At the r2SCAN-D4//ωB97X-D3(BJ) level, the gas-phase dissociative electron attachment e⁻ + SbMe2(NCO) → SbMe(NCO) + CH3⁻ (remark: not checked against measurements) shows a thermochemical threshold Eth(0 K) of 2.44 eV. At the r2SCAN + a Boltzmann size-effect model level, cubic Al₃Zr (no grain boundaries, completely diffuse surface scattering, orientation average) (remark: not checked against measurements; its bulk resistivity comes from a calculation that missed its lab check) shows a film resistivity ρ at t = 5 nm, T = 295 K of 18.9 μΩ cm, a film resistivity ρ at t = 10 nm, T = 295 K of 14.4 μΩ cm, a film resistivity ρ at t = 20 nm, T = 295 K of 12.0 μΩ cm and a film resistivity ρ at t = 50 nm, T = 295 K of 10.6 μΩ cm. According to ωB97M-V/SMD//B3LYP-D4, the breaking of the boron–oxygen bond of B(OH)₂–OSi(OH)₃, a molecular model of borosilicate glass, by solvent water (pure water, 3 explicit water molecules added, via the associative pathway) (remark: this method missed its lab check) has an E_elec(RC) rel. to isolated reactants of -47.9 kJ/mol, an electronic energy of the first transition state (B-O bond formation) relative to the separated reactants of -22.4 kJ/mol, an electronic energy of intermediate 1 (adduct) referenced to the infinitely separated reactants of -27.9 kJ/mol, a relative electronic energy of TS2 (H transfer, separated reactants as zero) of -7.2 kJ/mol, an electronic energy change on forming the second intermediate (an adduct) from the isolated reactants of -9.8 kJ/mol and an electronic energy of TS3 (B–O bond cleavage and H transfer) relative to separated reactants of 4.7 kJ/mol. At the r²SCAN level, the 10 non-hydroxyl O atoms (those within 4 Å of the defect) at interstitial H (charge -1; as a hydroxyl; nearest metals In at 2.5 Å, Zn at 2.6 Å, In at 2.7 Å, In at 2.9 Å and In at 2.9 Å) in amorphous In-Zn mixed oxide with a molar In-to-Zn ratio of 2:1 (remark: not checked against measurements; a learned potential made the glass; it may ionize in a larger cell; metals trap two of the electrons, and in HSE06 such forms are almost never as stable as charge +1; includes a lasting rearrangement of the glass; without the cell's charged background, about 0.2 eV higher per unit of positive charge) shows a mean initial-state O 1s core-level shift (CLS) in binding energy vs. the same atoms without the defect of -0.18 eV. According to r2SCAN-D4//ωB97X-D3(BJ), the gas-phase DI process e⁻ + B(GeH₃)Cl₂ → 2e⁻ + BCl₂⁺ + GeH₃ (remark: not checked against measurements) has a thermochemical threshold Eth(0 K) of 10.69 eV. According to r2SCAN+rVV10, an MFM capacitor at V = 0 (film: Pca21 Hf₀.₅Zr₀.₅O₂ (111), both electrodes: Ru (0001)) (6 cation planes thick, ordered alloy, hcp Ru strained to fit the film, abrupt single-domain model, polarization counted from cubic fluorite, with W in place of all the outermost cations and 1 O added for each outermost cation at its top interface, polarized away from the top interface, at the interface that the polarization points away from) (remark: not checked against measurements; the film became distorted at an interface; the film reconstructed here) has an area-normalised count of contacts from film oxygen to electrode ruthenium of 13.3 per nm², a d_min(O_film–Ru_electrode) of 1.97 angstrom, an average O(film)–Ru(electrode) contact distance of 2.12 angstrom, an area-normalised count of contacts from film tungsten to electrode ruthenium of 4.4 per nm², a d_min(W_film–Ru_electrode) of 3.65 angstrom and an average W(film)–Ru(electrode) contact distance of 3.67 angstrom. According to r2SCAN ΔSCF on HSE06 geometries, the mean line of the regular In atoms inside the amorphous In3GaZn2O8 in a stack of amorphous Al2O3 on amorphous In3GaZn2O8 (remark: one small model of the interface) has a solid-minus-gas difference in indium 3d binding energy, taken from the top of the valence band of amorphous In₃GaZn₂O₈ for the solid and from the vacuum level for InCl₃ gas of -10.31 eV. At the r²SCAN level, interstitial Ru in monoclinic ZrO2 (space group P21/c) (in the lowest form on its migration path) (remark: a rival form or path lies close; not checked against measurements) shows a charge-state +1 relaxation volume, Fermi level pinned to the valence band edge of 9.8 Å^3 and a relaxation volume in charge state +1 with the Fermi level at the conduction band minimum of 10.0 Å^3. At the PBE0-D3(BJ)//ωB97X-D3(BJ) level, the gas-phase dissociation Cu(nacnac)(PH3) → Cu(nacnac) + PH3 (nacnac: N,N'-dimethyl-2,4-pentanediiminato) (remark: not checked against measurements) shows a bond cleavage energy at 0 K of 1.15 eV. At the r²SCAN level, the Ir(111)/bcc Ta(110) CSL heterointerface containing B (0.77 nm² of interface per solute atom, supercell with 6:5 surface cells, rotation angle 19.5°, in-plane strains in Ta of 0.8% and -1.3%) (remark: this method missed its lab check; an idealized interface, with no sites tried inside the Ta; the conductor would break within itself first) shows a Rice-Wang ΔW_sep per solute, solute retained on the cleaved Ta surface (< 0 embrittling) of -0.51 eV and a ΔW_sep (solute on the Ta fracture surface) of -0.11 J/m^2. According to HSE, a Si substitutional on Al adjacent to an Al monovacancy in corundum (Al₂O₃) (charge +1, spin 3/2, about C3 symmetry, nucleus: O with 3 Al at 1.87 to 1.94 Å, with the most spin, mean of 3 alike) (remark: the ground state is unsure) has a p contribution to the site's PAW-sphere spin magnetisation of 0.642 electrons. At the HSE level, an O atom (bonded to 1 H at 0.99 Å and 3 Hf at 2.13 to 2.67 Å; bonded to the added H; 2.6 Å into the amorphous HfO2 from the interface) at interstitial H (charge +1; 1.7 Å into the amorphous HfO2 from the interface) in a stack of a-HfO₂ on a-InGaZnO₄ (remark: one small model of the interface) shows a ground-state intrinsic atomic orbital charge q_IAO of O of -0.78 e.